Calculated properties

Crystal; System; Method; Remark; Lowest segregation energy, referenced to a substitutional site in bulk Mo (negative values favour segregation) [eV]
Nb at the Σ13 (510)[001] STGB in bcc Mo; 1 solute atom per 0.76 nm²; RPBE; the same calculation in r2SCAN missed its lab check; -0.40